We ran RPBE//rev-vdW-DF2 on SiH<sub>2</sub>I<sub>2</sub>(ad) → SiHI<sub>2</sub>(ad) + H(ad) on Ni/Si-terminated NiSi(111) precovered with CO at 8.6 × 10¹⁴ cm⁻² (1.16 nm² cell) (remark: the surface itself rearranges; it may split as it lands; the layer rearranges into a higher form than its reference, and a lower one may exist; the barrier may be too low, as DFT didn't follow the whole path; the reactant is unbound in this method, so this means little) and found that its activation energy (E<sub>a</sub>) relative to the adsorbed reactant state is 2.88 eV.